Q: What does r2SCAN give for an O atom (bonded to 1 Ga and 2 Zn; 2.93 Å from the defect) at an O vacancy (charge +2; the missing O was bonded to 2 In and 1 Ga; nearest metals In at 2.1 Å, In at 2.3 Å, Ga at 2.7 Å, Ga at 3.3 Å and Ga at 3.9 Å) in amorphous InGaZnO4 of low density (4.75 g/cm³) (remark: not checked against measurements; a learned potential made the glass; without the cell's charged background, about 0.2 eV higher per unit of positive charge; with the core hole its sign may differ)?
A: The initial-state chemical shift of the O 1s binding energy from its mean in the defect-free film is -0.21 eV and the O 1s binding energy shift in the initial-state approximation, relative to the same atom without the defect is -0.04 eV.